Computed values

crystal	symmetry	method	remark	r52 (ionic) [pm/V]
Sr2Al2GeO7	P21	r²SCAN	signs depend on the cell's orientation	0.01